crystal  symmetry  case  functional  remark  result
Ta5V  P-3m1, #164  -  LDA  doubtful  density of states within about 0.2 eV of the Fermi level 1.398 states/eV per atom
MgCd2S3  P3m1, #156  -  r2SCAN  -  volume 24 Å³/atom
SrCdS2O8  R-3, #148  on the lattice of SrMgS2O8  HSE06+BSE  -  binding energy of the lowest direct exciton 0.918 eV; refractive index at 589 nm with excitons 1.783
cobalt zirconium hexafluoride  R-3, #148  at 3 GPa  HSE06  -  largest spin moment on one atom 2.741 μB
PbGaAlSe4  P4/nbm  on the lattice of PbGaAlS4  PBEsol  -  lowest optical phonon at the zone centre (negative if imaginary) 18.95 cm⁻¹
TiMoN  P4/nmm  -  PBEsol  without LO-TO splitting  top optical phonon 634 cm-1
WRu2Co  P4/mmm  -  LDA  -  volume 13 Å³/atom
In2CuO4  P4/ncc, #130  -  r2SCAN  not the ground state  net moment 0.1 μB/atom
Mg4SSe2Te  Pmm2, #25  -  r2SCAN  doubtful  hole mass (harmonic mean over directions) 0.698 m_e
Y4AsP2Te  Cmmm, #65  -  PBEsol  -  density of states within about 0.2 eV of the Fermi level 0.215 states/eV per atom; shear modulus (Hill average) 55.05 GPa; Young's modulus (Hill average) 135.6 GPa; Poisson's ratio (Hill average) 0.232; longitudinal speed of sound in a polycrystal 5.414 km/s; transverse speed of sound in a polycrystal 3.199 km/s
W4Mo3  R-3m, #166  -  r2SCAN  -  volume 16 Å³/atom
Ge4C  R3m, #160  +1% biaxial strain in the (0001) plane  PBEsol  without LO-TO splitting  top optical phonon 631 cm-1
CrHfAs2  P-3m1  +1% biaxial strain in the (0001) plane  r²SCAN+SOC  -  density of states within about 0.4 eV of the Fermi level 0.437 states/eV per atom; largest spin moment on one atom 3.268 μB; largest orbital moment on one atom, in size 0.017 μB
SrMg2In  F-43m, #216  -  rSCAN  doubtful  density of states within about 0.2 eV of the Fermi level 0.384 states/eV per atom; mean Fermi velocity 7.620 10⁵ m/s
InYO2  R-3m, #166  -  PBEsol  -  elastic Debye temperature 329.9 K
TiTaSb  I4/mmm, #139  +3.6% shear strain between [001] and [110]  SevenNet-0 (machine-learned potential)  -  energy relative to the unstrained cell -0.175 meV/atom; shear stress -0.015 GPa
MgCd3S4  P-43m  -1.6% biaxial strain in the (001) plane  PBEsol  without LO-TO splitting  top optical phonon 341 cm-1
Sr2ScBiO6  R-3  -  PBEsol  without LO-TO splitting  top optical phonon 695 cm-1
Hg3Zn3Se2S2Te2  Cm, #8  -  LDA  doubtful: it includes the strain energy of another functional's geometry  energy of mixing from Hg3Zn3Se4Te2 and Hg3Zn3S4Te2 in the Cm structure -6.880 meV/atom
BaSrCd2O2S2  P3m1, #156  -  r²SCAN+D3(BJ)  -  computed band gap 2.5 eV
CaPb2BrCl5  Cm  -  rVV10  -  hole mass (harmonic mean over directions) 2.227 m_e; shear modulus (Hill average) 9.10 GPa; Young's modulus (Hill average) 24.18 GPa; highest zone-centre vibration of the computed cell 239.2 cm⁻¹; energy of mixing from CaPb2Br6 and CaPb2Cl6 in the C2/m structure 1.697 meV/atom; Poisson's ratio (Hill average) 0.329
MgGeS3  R-3  -  HSE06  -  computed band gap 1.9 eV
Cs3LiMoWO8  P3m1  -  PBEsol  -  bulk modulus 20 GPa
CrMo2Fe6Si3  Immm  -  HSE06  -  energy of formation 0.3 eV/atom